Compound & Symmetry & Theory & Result \\
\hline
rhombohedral Ra2NiPoO6 & R-3m, rhombohedral & r²SCAN+U & electron density of states mass 0.46 m_e; effective density of conduction states at 300 K 7.9e+18 per cm³; distance to the next conduction band of its spin 0.77 eV; hole mass 2.3 m_e; hole density of states mass 5.5 m_e; effective density of valence states at 300 K 3.3e+20 per cm³ \\
rhombohedral Na4Dy3TmSe8 & R-3m, rhombohedral & r²SCAN+rVV10 & electron density of states mass 1.0 m_e; effective density of conduction states at 300 K 2.5e+19 per cm³; distance to the next conduction band 0.01 eV; hole mass 0.73 m_e; hole density of states mass 1.4 m_e; effective density of valence states at 300 K 4.4e+19 per cm³ \\
triclinic C35H30BrFN4O4 & P1, triclinic & r²SCAN+rVV10 & electron density of states mass 7.5 m_e; effective density of conduction states at 300 K 5.2e+20 per cm³; distance to the next conduction band 1.07 eV; hole mass 22 m_e; hole density of states mass 9.8 m_e; effective density of valence states at 300 K 7.7e+20 per cm³ \\
cubic GaMo4S8 & - & r2SCAN & electron density of states mass 3.6 m_e; effective density of conduction states at 300 K 1.7e+20 per cm³; distance to the next conduction band of its spin 1.18 eV; distance to the conduction bottom of the other spin 1.03 eV; hole mass 5.1 m_e; hole density of states mass 5.7 m_e \\
triclinic C11H12N4O8Zn2 & P-1, triclinic & r²SCAN+rVV10 & electron density of states mass 12 m_e; effective density of conduction states at 300 K 1e+21 per cm³; distance to the next conduction band 0.55 eV; hole mass 7.1 m_e; hole density of states mass 8.2 m_e; effective density of valence states at 300 K 5.9e+20 per cm³ \\
Ni2FeNbO6 & R3 & r²SCAN+U & electron density of states mass 33 m_e; effective density of conduction states at 300 K 4.7e+21 per cm³; distance to the next conduction band of its spin 0.00 eV; hole mass 6.2 m_e; hole density of states mass 11 m_e; effective density of valence states at 300 K 9.7e+20 per cm³ \\
cubic K6O(SO4)2 & Fm-3m, cubic & r2SCAN & electron density of states mass 0.56 m_e; effective density of conduction states at 300 K 1.1e+19 per cm³; distance to the next conduction band 1.28 eV; distance to the next valence band 0.00 eV \\
orthorhombic SrNb2S4 & Pbcm, orthorhombic & r2SCAN & electron density of states mass 1.7 m_e; effective density of conduction states at 300 K 5.5e+19 per cm³; distance to the next conduction band 0.00 eV; hole mass 0.60 m_e; hole density of states mass 0.61 m_e; effective density of valence states at 300 K 1.2e+19 per cm³ \\
cubic Fr2ThBr6 & Fm-3m, cubic & r²SCAN+rVV10 & electron density of states mass 13 m_e; effective density of conduction states at 300 K 1.1e+21 per cm³; distance to the next conduction band 0.17 eV; hole mass 1.9 m_e; hole density of states mass 7.7 m_e; effective density of valence states at 300 K 5.4e+20 per cm³ \\
triclinic Ca4Zn3FeSi8O24 & P1, triclinic & r²SCAN+U & electron density of states mass 0.30 m_e; effective density of conduction states at 300 K 4.1e+18 per cm³; distance to the next conduction band of its spin 0.43 eV; distance to the conduction bottom of the other spin 0.04 eV; hole density of states mass 14 m_e; effective density of valence states at 300 K 1.3e+21 per cm³ \\
tetragonal FeMoO4Cl & P4/nmm, tetragonal & r²SCAN+U & electron density of states mass 8.3 m_e; effective density of conduction states at 300 K 6e+20 per cm³; distance to the next conduction band of its spin 0.00 eV; hole mass 5.9 m_e; hole density of states mass 8.6 m_e; effective density of valence states at 300 K 6.3e+20 per cm³ \\
monoclinic Cs6GaSb3 & P2_1/m, monoclinic & r²SCAN+rVV10 & electron density of states mass 0.49 m_e; effective density of conduction states at 300 K 8.6e+18 per cm³; distance to the next conduction band 0.25 eV; hole mass 1.8 m_e; hole density of states mass 1.4 m_e; effective density of valence states at 300 K 4.2e+19 per cm³ \\
monoclinic RbPa2SbS8 & Cm, monoclinic & r²SCAN+rVV10 & electron density of states mass 18 m_e; effective density of conduction states at 300 K 2e+21 per cm³; distance to the next conduction band 0.01 eV; hole mass 0.70 m_e; hole density of states mass 8.3 m_e; effective density of valence states at 300 K 6e+20 per cm³ \\
Sr4Nb2O9 & P1 & r2SCAN & electron density of states mass 1.9 m_e; effective density of conduction states at 300 K 6.8e+19 per cm³; distance to the next conduction band 0.12 eV; hole mass 17 m_e; hole density of states mass 9.6 m_e; effective density of valence states at 300 K 7.4e+20 per cm³ \\
tetragonal CsK2CdBr5 & I4/mcm, tetragonal & r²SCAN+rVV10 & electron density of states mass 0.48 m_e; effective density of conduction states at 300 K 8.2e+18 per cm³; distance to the next conduction band 0.97 eV; hole mass 3.7 m_e; hole density of states mass 3.0 m_e; effective density of valence states at 300 K 1.3e+20 per cm³ \\
monoclinic Na4Sn3S8 & C2/c, monoclinic & r2SCAN & electron density of states mass 0.37 m_e; effective density of conduction states at 300 K 5.7e+18 per cm³; distance to the next conduction band 0.24 eV; hole mass 6.2 m_e; hole density of states mass 8.2 m_e; effective density of valence states at 300 K 5.9e+20 per cm³ \\